Crystal & Case & Method & Remark & Calculated mean energy of the third-lowest impurity band in the gap (above the valence band edge) [eV] & Calculated bottom of the third-lowest impurity band in the gap (above the valence band edge) [eV] & Calculated top of the third-lowest impurity band in the gap (above the valence band edge) [eV] & Filling of the third-lowest impurity band in the gap [%] & Share on Tl of the third-lowest impurity band in the gap [%] & Share on Tl's neighbors of the third-lowest impurity band in the gap [%] \\
\hline
Tl-substituted 4H-SiC (P63mc, 6.25% of C atoms replaced, dopant density 3.0×10²¹ cm⁻³) & periodic array of neutral dopants, site beside 4 Si (hexagonal), at the undoped r2SCAN lattice, site symmetry 3m, no spin-orbit coupling & LAK on r2SCAN geometries & not checked against measurements; the structure may be peculiar to so small a cell; another form is close in energy, and other methods may prefer it & 2.72 & 2.25 & 3.44 & 55 & 30 & 26 \\